According to HSE06-D3(BJ)//r2SCAN+rVV10, the reaction Si-H* + Hf(MeCp)2Me(OMe) → Si-OMe* + HfH(MeCp)2Me (Hf(MeCp)2Me(OMe) = methoxo(methyl)bis(methylcyclopentadienyl)hafnium) on H-terminated 4H-SiC(0001) (one H per surface Si atom) (supercell area of 0.98 nm²) (remark: not checked against measurements; on the hexagonally stacked one of this polytype's two terraces) has a reaction energy from the separated reactants to the adsorbed products of -0.45 eV, a ΔE, separated reactants → separated products of 0.40 eV and a product desorption energy of 0.85 eV.
According to r2SCAN+rVV10, the reaction [C6H5FN]* + HfCl4 → Cl* + [C6H5FN]HfCl3 at a full inhibitor layer of FC6H4NH2 (bound by FC6H4NH2 → C6H5NF* + ½ H2; 5.4 per nm²) on bare Cu(111) (1.48 nm² cell) (remark: not checked against measurements; a surface atom is drawn up, over an unknown barrier) has a ΔE, separated reactants → separated products of 2.27 eV.